DFT results

Compound	Symmetry	Case	Functional	Result
ZnGa2SnAs4	I-42m	-	r2SCAN+rVV10	volumetric mass density 5.46 g/cm^3; energy relative to competing phases 6 meV per atom; cohesive energy (E_coh) 3.27 eV atom⁻¹
LaAcAl2O6	P4/mmm	(101) surface	DFT-r2SCAN	γ_surf 1.6 J/m^2
garnet Li3Sm3Te2O12	-	-	r2SCANh	volume 12 A^3/atom
V4CP3	P-3m1	-	DFT-r2SCAN	formation enthalpy -0.7 eV atom⁻¹
ScMgB4	Immm	spin-orbit: if heavy	DFT-r2SCAN	r2SCAN resistivity of a square wire of width 8 nm at 300 K, including any spin-orbit correction 28.3 μΩ·cm
Tl2Zn3S4	Ibam	-	DFT-HSE06	computed E_gap 2.3 eV
ordered Ge0.5Si0.5As	Cm	-	r2SCAN+rVV10	computed E_gap 1.1 eV
CeZr7O16	I-4m2	temperature: 300	Boltzmann equation in r2SCAN	r²SCAN-calculated mean κ_ph at 300 K 2.4 W m-1 K-1; 300 K lattice thermal conductivity (LTC) in the lowest-κ direction from r2SCAN Boltzmann transport calculations 2.33 W m-1 K-1; lattice thermal conductivity anisotropy ratio κ_max/κ_min at 300 K (BTE, r2SCAN) 1.07; mean relative phonon linewidth at 300 K (BTE, r2SCAN) 6.80 %; Wigner coherence term as a fraction of the total lattice thermal conductivity at 300 K (r2SCAN, Boltzmann transport) 45.09 %
LiPdH	P4/mmm	-	DFT-r2SCAN	volumetric mass density 6.27 g/cm^3; energy relative to competing phases 17 meV per atom; cohesive energy (E_coh) 3.07 eV atom⁻¹; D(E_F) 0.14 per eV per atom
Pb4Bi3Fe2Cr3O16	Cm	-	r2SCAN+U	magnetic moment per atom 0.0 μB/atom
CaIr2P2(001) surface	I4/mmm	-	DFT-r2SCAN	γ_surf 0.6 J/m^2
CrRu5B12	P-62m	-	DFT-r2SCAN	G-modulus 225 GPa; Young's modulus 544 GPa